DFT results

Crystal, System, Theory, Remark, Isotropic part of the fluorine-19 hyperfine coupling [MHz], Anisotropic hf coupling A_aniso of ¹⁹F (A∥ = A_iso + 2A_aniso) [MHz]
4H-CSi, "Fᵢ-Mg(Si) associate, 4H polytype, charge 0, spin 1/2, on the quasi-cubic site of Si, about Cs symmetry, nucleus: F with 1 C at 1.44 Å and 1 Mg at 1.79 Å, part of the defect, 2.38 Å from the atom with the most spin", r2SCAN on HSE06 geometries, in a test radical the isotropic part was over 25% off the all-electron value, 191, 28.5